Computed values

gaseous Ta(SiH3)Cl4, name: tetrachloro(silyl)tantalum by binary-encounter-Bethe (BEB) theory on Hartree-Fock orbitals with an ωB97M-V threshold (remark: not checked against measurements; Hartree-Fock's electronic state may differ from DFT's) → peak electron-impact total ionization cross section (TICS) 19.7 Å², electron kinetic energy at the ionisation cross-section peak (E$_{peak}$) 70 eV